First-principles data

With r2SCAN, we obtain for a Sn substitutional on Fe in L12 Fe3Ge (doped with 16.7% tin) an electronic density of states near the Fermi level (within about 0.4 eV) of 0.686 states/eV per atom, a near-E_F spin polarization of -47.74 %, a total magnetic moment per cell of 12.24 μ_B and a max. atomic spin moment m_s of 2.887 μ_B.

Calculations on a neutral Bi-on-Sn antisite defect in cubic BiSnAu (space group F-43m) (24 atoms per supercell) with PBEsol yield an electronic density of states near the Fermi level (within about 0.4 eV) of 0.363 states/eV per atom.

With optB88-vdW, we obtain for a neutral W monovacancy (site 2 of 3) in monoclinic W3NbS3Se5 (space group Cm) (24 atoms per supercell) (remark: doubtful: the cell, or its vacuum, may be too small for this result) an electronic density of states near the Fermi level (within about 0.4 eV) of 0.177 states/eV per atom.

With TPSS, we obtain for a neutral Pd monovacancy in rhombohedral Pd3Sr2Ge (space group R-3m) (24 atoms per supercell) an electronic density of states near the Fermi level (within about 0.4 eV) of 0.425 states/eV per atom.

With PBEsol, we obtain for a neutral Ni vacancy (5-fold site) in Ni2HfGe2 (space group P4/nmm) (40-atom cell) an electronic density of states near the Fermi level (within about 0.4 eV) of 0.514 states/eV per atom.

With AM05, we obtain for an As substitutional on P (3-fold site) in hexagonal NiVP (space group P-62m) (1 in every 9 substituted) an electronic density of states near the Fermi level (within about 0.4 eV) of 0.950 states/eV per atom.

Calculations on Ta substituting for Te in Ag2TeSe4 (space group Pbam) (1 in 4) with r2SCAN yield an electronic density of states near the Fermi level (within about 0.4 eV) of 0.459 states/eV per atom.

Calculations on a neutral Ag monovacancy in monoclinic Sn2Cu2Au3Ag (space group Pm) (32 atoms per supercell) with AM05 yield an electronic density of states near the Fermi level (within about 0.4 eV) of 0.338 states/eV per atom.

Calculations on Pt substituting for Ru (7-fold site) in Ru3Co4Ge2Si2 (space group P3m1) (1 in 9) with r2SCAN yield an electronic density of states near the Fermi level (within about 0.4 eV) of 0.705 states/eV per atom, a near-E_F spin polarization of -24.51 % and a max. atomic spin moment m_s of 2.035 μ_B.

With HSE06, we obtain for a Sn substitutional on Sb (5-fold site) in orthorhombic AgPd4La2Sb3 (space group C222) (1 in every 9 substituted) an electronic density of states near the Fermi level (within about 0.4 eV) of 0.317 states/eV per atom.

With r²SCAN+SOC, we obtain for a Ga substitutional on Sb (4-fold site) in orthorhombic Cu4PdSr2Sb3 (space group C222) (1 in every 9 substituted) an electronic density of states near the Fermi level (within about 0.4 eV) of 0.288 states/eV per atom.

Calculations on orthorhombic InCdAu8Sb6 (space group Immm) with SOGGA yield an electronic density of states near the Fermi level (within about 0.4 eV) of 0.452 states/eV per atom.

Calculations on orthorhombic Co2MgAsP (space group Fmm2) with PBEsol+SOC yield an electronic density of states near the Fermi level (within about 0.4 eV) of 0.625 states/eV per atom and a formation energy referenced to the I4/mmm phases of MgCo2P2 and MgCo2As2 of 9.429 meV/atom.

Calculations on a neutral Pd-on-Cu antisite defect in orthorhombic CuPd2Ca2 (space group Immm) (30 atoms per supercell) with r2SCAN yield an electronic density of states near the Fermi level (within about 0.4 eV) of 0.347 states/eV per atom.

With LDA, we obtain for neutral O in an interstitial position in tetragonal Bi2La7SbN2 (space group I4/mmm) (24 atoms per supercell) an electronic density of states near the Fermi level (within about 0.4 eV) of 0.616 states/eV per atom.

Calculations on a neutral Se monovacancy (site 2 of 9) in triclinic TaHf4SSe9 (space group P1) (30 atoms per supercell) with r2SCAN yield an electronic density of states near the Fermi level (within about 0.4 eV) of 0.312 states/eV per atom.

With HSE06, we obtain for a Ga substitutional on Si in tetragonal Ni6SiS2 (space group I4mm) (1 in every 4 substituted) (remark: doubtful: the cells may differ in a second way, such as a distortion that only some of them made, so their differences needn't come from the stated change) an electronic density of states near the Fermi level (within about 0.4 eV) of 0.369 states/eV per atom.

With HSE06, we obtain for Sc substituting for Ti in TiWCoPt (space group Pmmm) (1 in 8) an electronic density of states near the Fermi level (within about 0.4 eV) of 0.636 states/eV per atom.

With HSE06, we obtain for tetragonal AlCuCr (space group P4/nmm) an electronic density of states near the Fermi level (within about 0.4 eV) of 0.262 states/eV per atom.

Calculations on a neutral Ir-on-Ga antisite in Ir7Ga (space group Fm-3m) (32-atom cell) with r2SCAN yield an electronic density of states near the Fermi level (within about 0.4 eV) of 0.766 states/eV per atom.

Calculations on NbCoAl (space group Amm2) with GAM yield an electronic density of states near the Fermi level (within about 0.4 eV) of 0.998 states/eV per atom.

With MS-PBEl, we obtain for tetragonal Fe2YGe2 (space group I4/mmm) an electronic density of states near the Fermi level (within about 0.4 eV) of 0.532 states/eV per atom, a near-E_F spin polarization of -31.34 % and a max. atomic spin moment m_s of 0.917 μ_B.

With r2SCAN, we obtain for a neutral Hg monovacancy in triclinic HgAgF6 (space group P-1) (32 atoms per supercell) an electronic density of states near the Fermi level (within about 0.4 eV) of 0.196 states/eV per atom.

Calculations on a neutral Al vacancy (site 2 of 5) in ZnGa3Al12 (space group P4/mmm) (32-atom cell) with SOGGA yield an electronic density of states near the Fermi level (within about 0.4 eV) of 0.404 states/eV per atom.

Calculations on tetragonal Ni9ScGe2 (space group P4/mmm) with LDA yield an electronic density of states near the Fermi level (within about 0.4 eV) of 0.808 states/eV per atom.

Calculations on a neutral Mo monovacancy (site 3 of 3) in trigonal Mo3NbS2Se6 (space group P3m1) (36 atoms per supercell) with r²SCAN+rVV10 yield an electronic density of states near the Fermi level (within about 0.4 eV) of 0.388 states/eV per atom.

Calculations on La2Ru3Fe (space group R-3m) with HSE06 yield an electronic density of states near the Fermi level (within about 0.4 eV) of 0.580 states/eV per atom, a near-E_F spin polarization of -25.40 % and a max. atomic spin moment m_s of 3.320 μ_B.

With PBEsol, we obtain for a neutral Al monovacancy (site 3 of 4) in trigonal Al8Mg3Ca (space group P3m1) (36 atoms per supercell) an electronic density of states near the Fermi level (within about 0.4 eV) of 0.444 states/eV per atom.

With vdW-DF3-opt1, we obtain for cubic V4NbTi (space group F-43m) an electronic density of states near the Fermi level (within about 0.4 eV) of 1.619 states/eV per atom.

Calculations on trigonal NbSc9Ge6 (space group P-31m) (dopants far apart) with BEEF-vdW (remark: doubtful: the average over energy may be far from the value at the Fermi level itself, and can even change the other way) yield an electronic density of states near the Fermi level (within about 0.4 eV) of 0.727 states/eV per atom.

With r²SCAN+SOC, we obtain for monoclinic Al4Cu3Ag2Ti (space group Cm) an electronic density of states near the Fermi level (within about 0.4 eV) of 0.476 states/eV per atom.

Calculations on a Ga substitutional on Si (site 4 of 8) in monoclinic Ti5Hf3Si8 (space group Pm) (1 in every 16 substituted) with r2SCAN yield an electronic density of states near the Fermi level (within about 0.4 eV) of 0.361 states/eV per atom.